Calculated properties

SbB<sub>2</sub>As<sub>3</sub> [P-3m1]
functional: PBE+D3(BJ)
atomic volume: 17.5 Å3/atom

Cu2NiO3 [P42/mmc]
functional: DFT-PBE
length of lattice vector a: 2.906 Å
c-axis lattice parameter: 15.46 Å
ρ: 5.946 g/cm^3
⟨d<sub>NN</sub>⟩: 1.929 Å
shortest bond length from Ni to its first coordination sphere: 1.901 Å
longest Ni–X distance (X = first-shell neighbor): 1.901 Å

NaLiMn<sub>2</sub>F<sub>7</sub> [Imm2]
functional: DFT-r2SCAN
total magnetic moment per atom: 0.82 μB/atom

BaCr<sub>2</sub>As<sub>2</sub> [I4/mmm]
functional: SevenNet-l3i5 (machine-learned potential)
remark: doubtful: it relaxed to a cell whose proportions differ from the given one's by over 8%
formation energy from the elements: -0.52 eV/atom

CaGeF4 [P4/nmm]
functional: PBE+D3(BJ)
formation energy from the elements: -2.95 eV/atom

GeVCO5 [P31]
functional: DFT-r2SCAN
maximum site-projected spin moment: 2.650 μB

half-Heusler ScNiBi, -1.6% (001) biaxial strain
functional: SevenNet-0 (machine-learned potential)
lowest optical phonon frequency at Γ (imaginary shown as negative): 136.0 cm^-1

TiTaPt<sub>2</sub>Si<sub>4</sub> [P2/m]
functional: PET-OMat-S (machine-learned potential)
VRH shear modulus G: 72.49 GPa
Young's modulus E in the Hill approximation: 188.8 GPa

MnIr<sub>2</sub>Au [Pmm2]
functional: LDA (VWN)
remark: not the ground state
near-Fermi-level density of states (DOS, window half-width ≈ 0.2 eV): 1.031 states/eV per atom
mean Fermi velocity ⟨v<sub>F</sub>⟩: 2.615 10⁵ m/s
electron spin polarization in an energy window around E<sub>F</sub>: -2.63 %
maximum site-projected spin moment: 3.235 μB

Ti<sub>2</sub>P<sub>2</sub>As<sub>3</sub>I<sub>3</sub> [Cm]
functional: PBE+D3(BJ)
shortest bond length from As to its first coordination sphere: 2.244 Å
longest As–X distance (X = first-shell neighbor): 2.837 Å

MgHgZn<sub>6</sub>S<sub>8</sub> [P3m1]
functional: PET-MAD-S 1.6 (machine-learned potential)
formation energy from the elements: -0.99 eV/atom

Cu<sub>2</sub>O [Pn-3m]
functional: r2SCAN+rVV10
calculated band gap: 0.81 eV
experimental value: band gap 2.06 eV (cuprite)